According to DFT (PBEsol), KNaCu2S2 [Cm] (Cm order with 64% unlike pairs) (remark: doubtful: it relaxed to a cell whose proportions differ from the given one's by over 8%) has a volume of 19.4 Å³/atom.